{"formula": "AuNa3O2", "sg": "No. 136", "xc": "r²SCAN + SOC", "valence spin splitting [meV]": 0.00, "valence spin splitting coefficient α [eV Å]": 0.00, "conduction spin splitting [meV]": 0.00, "conduction spin splitting coefficient α [eV Å]": 0.00}
{"formula": "CuNi5Ti2", "sg": "No. 139", "xc": "r2SCAN", "formation energy [eV/atom]": -0.31}
{"formula": "Mg2Ag4Sn", "sg": "Immm", "xc": "r2SCAN", "elastic constant (C11) [GPa]": 65.7, "elastic constant (C12) [GPa]": 57.0, "elastic constant (C13) [GPa]": 66.5, "elastic constant (C22) [GPa]": 124, "elastic constant (C23) [GPa]": 44.6, "elastic constant (C33) [GPa]": 114}
{"formula": "CoTi3", "sg": "No. 63", "xc": "r2SCAN", "largest spin moment within a sphere [μB]": 0.59}
{"formula": "TaMnCa2O6", "sg": "No. 2", "xc": "r²SCAN+U shifted to the HSE06 gap", "refractive index at 589 nm (at 60° from c)": 2.05, "refractive index at 589 nm (at 16° from a)": 2.14, "refractive index at 589 nm (at 23° from b)": 2.16}
{"formula": "Co2PaSiC", "sg": "No. 63", "xc": "r2SCAN", "computed band gap with spin-orbit coupling [eV]": 0.00}
{"formula": "Cu2Ge3Te4", "sg": "No. 12", "xc": "r²SCAN+rVV10", "volume [Å³/atom]": 24.1}
{"formula": "PaHgPbBr6", "sg": "No. 163", "xc": "r²SCAN+rVV10", "sizes of spin moments (with spin-orbit coupling, Pa) [μB]": 0.90, "net spin moment (with spin-orbit coupling) [μB per formula unit]": 0.94}
{"formula": "Sn4Ir3", "sg": "No. 166", "xc": "r2SCAN", "electrons per atom (filled shells, Ir 5d)": 8.2, "band centre from the Fermi level (filled shells, Ir 5d) [eV]": -2.64, "electrons per atom (filled shells, Sn 5s)": 1.4, "band centre from the Fermi level (filled shells, Sn 5s) [eV]": -7.74, "electrons per atom (filled shells, Sn 5p)": 2.5, "band centre from the Fermi level (filled shells, Sn 5p) [eV]": -3.72}
{"formula": "BaYPuO6", "sg": "P-31c", "xc": "r2SCAN", "nearest neighbours (Pu–O) [Å]": 2.00, "nearest neighbours (Y–O) [Å]": 2.26, "nearest neighbours (Ba–O) [Å]": 2.72}
{"formula": "MnPbCl6", "sg": "No. 166", "xc": "r²SCAN+U+rVV10", "volume [Å³/atom]": 25.5}
{"formula": "EuZnCl4", "sg": "I41/a", "xc": "r²SCAN+rVV10", "volume [Å³/atom]": 24.4}
{"formula": "CuMg2N", "sg": "No. 63", "xc": "r2SCAN", "absorption of a small sphere in water (400 to 700 nm) [μm²/μm³]": 33, "absorption of a small sphere in water (700 to 1350 nm) [μm²/μm³]": 4.2}
{"formula": "Hf3ZrC4", "sg": "Pm-3m", "xc": "r2SCAN", "nearest neighbours (Hf–C) [Å]": 2.33, "nearest neighbours (Zr–C) [Å]": 2.33}
{"formula": "NiLi2O3", "sg": "No. 12", "xc": "r²SCAN+U", "hole mass (at 3° from [101]) [m_e]": 1.6, "hole mass (along b) [m_e]": 2.6, "hole mass (at 4° from [10−1]) [m_e]": 6.4}
{"formula": "CuRh9Nb2", "sg": "No. 123", "xc": "r2SCAN", "states at the Fermi level per eV per atom of its element (Nb 4d)": 0.54, "states at the Fermi level per eV per atom of its element (Rh 4d)": 0.84, "states at the Fermi level per eV per atom of its element (Cu 3d)": 0.43}